First-principles data

Compound	Symmetry	Method	Result
Ce2 La1 Rb3 Te6	C2/m	r2SCAN+rVV10 shifted to the HSE06 gap	index of refraction at 589 nm for light polarized perpendicular to the ab-plane 2.24; n$_{b}$(589 nm) 2.39; refractive index n$_{a}$ at 589 nm 2.39
Cl8 Co2 Rb1 Sc1	C2/m	r2SCAN+U+rVV10 shifted to the HSE06 gap	n$_{b}$(589 nm) 1.77; refractive index at 589 nm in a direction 35° from the a axis 1.78; refractive index n for 589 nm light polarised at 25° to the c axis 1.81
Eu2 In1 O7 Sb1	Imma	r2SCAN shifted to the HSE06 gap	refractive index n$_{a}$ at 589 nm 2.08; n$_{b}$(589 nm) 2.07; refractive index n in the crystallographic c direction at λ = 589 nm 2.08
O6 Pa2 V1	Pnnm	r2SCAN shifted to the HSE06 gap	refractive index n$_{a}$ at 589 nm 2.49; n$_{b}$(589 nm) 2.48; refractive index n in the crystallographic c direction at λ = 589 nm 3.16
InTaF6	P1	r2SCAN shifted to the HSE06 gap	refractive index n for 589 nm light polarised at 35° to the c axis 1.70; refractive index at 589 nm for light polarized at 34° to b 1.70; refractive index n for 589 nm light polarised at 59° to the c axis 1.73
Al1 F5 Mg1	C2/c	r2SCAN shifted to the HSE06 gap	RI at 589 nm (almost normal to the bc plane) 1.37; n$_{b}$(589 nm) 1.38; refractive index n for 589 nm light polarised at 5° to the c axis 1.38
KCdICl2	Cmcm	r2SCAN+rVV10 shifted to the HSE06 gap	refractive index n$_{a}$ at 589 nm 1.99; n$_{b}$(589 nm) 1.91; refractive index n in the crystallographic c direction at λ = 589 nm 1.99
Ge2 Na4 Se6 Sr1	C2	r2SCAN+rVV10 shifted to the HSE06 gap	index of refraction at 589 nm for light polarized perpendicular to the ab-plane 2.32; refractive index n$_{a}$ at 589 nm 2.44; n$_{b}$(589 nm) 2.44
C3 Cd1 N3 Rb1 S3	P2$_{1}$/c	r2SCAN shifted to the HSE06 gap	refractive index n for 589 nm light polarised at 8° to the c axis 1.80; n$_{b}$(589 nm) 1.81; RI at 589 nm (almost normal to the bc plane) 2.02
As2 O8 Zn3	P2$_{1}$/c	r2SCAN shifted to the HSE06 gap	refractive index n for 589 nm light polarised at 43° to the c axis 1.74; n$_{b}$(589 nm) 1.76; refractive index at 589 nm in a direction 13° from the a axis 1.78
VBr3	P-1	r2SCAN+U+rVV10 shifted to the HSE06 gap	refractive index at 589 nm in a direction 69° from the a axis 2.06; refractive index at 589 nm for light polarized at 26° to b 2.36; refractive index n for 589 nm light polarised at 20° to the c axis 2.37
SrLa2Te4	I-42d	r2SCAN+rVV10 shifted to the HSE06 gap	n(E ⊥ c) at 589 nm 3.65; refractive index n in the crystallographic c direction at λ = 589 nm 3.66
Br2 Cl4 K2 W1	I4/m	r2SCAN+U+rVV10 shifted to the HSE06 gap	n(E ⊥ c) at 589 nm 2.08; refractive index n in the crystallographic c direction at λ = 589 nm 2.00
Br6 Li2 Mn1 Sr1	R3	r2SCAN+U+rVV10 shifted to the HSE06 gap	n(E ⊥ c) at 589 nm 1.88; refractive index n in the crystallographic c direction at λ = 589 nm 1.87
Ir1 Na2 O4 Rb2	P2$_{1}$/c	r2SCAN shifted to the HSE06 gap	refractive index n for 589 nm light polarised at 3° to the c axis 1.96; n$_{b}$(589 nm) 1.99; RI at 589 nm (almost normal to the bc plane) 2.12
As2 Be2 O7	C2/c	r2SCAN shifted to the HSE06 gap	RI at 589 nm (almost normal to the bc plane) 1.71; refractive index n for 589 nm light polarised at 3° to the c axis 1.72; n$_{b}$(589 nm) 1.74